Calculated properties

a-Hf0.5Zr0.5O2/a-SiO2 stack, Zr atom (bonded to 5 O at 1.94 to 2.25 Å and 1 Si at 2.88 Å; 2.0 Å from the defect's centre; 1.2 Å into the amorphous Hf0.5Zr0.5O2 from the interface) at an O vacancy (charge 0; 0.3 Å into the amorphous Hf0.5Zr0.5O2 from the interface) in a stack / PBEsol ΔSCF on HSE06 geometries (remark: atoms' shifts narrowly missed their lab check; one small model of the interface) / ΔE_B(Zr 3d) relative to the same atom in the defect-free system -0.25 eV / initial-state component of the Zr 3d CLS vs. the same atom in the defect-free cell 0.01 eV / final-state relaxation contribution to the Zr 3d BE shift vs. the same atom with no defect -0.26 eV